Computed values

formula & space group & system & functional & result \\
\hline
ZnHgTe$_2$ & No. 26 & - & r2SCAN+rVV10 & non-polar reference's energy above the crystal 193 meV/atom \\
BaLiSb & No. 194 & electrons as charge carriers & HSE06 with spin–orbit coupling & Seebeck coefficient at 300 K (doping 1e+18 per cm³) -500 μV/K; Seebeck coefficient at 300 K (doping 1e+19 per cm³) -305 μV/K; Seebeck coefficient at 300 K (doping 1e+20 per cm³) -130 μV/K; Seebeck coefficient at 300 K (doping 1e+21 per cm³) -42 μV/K \\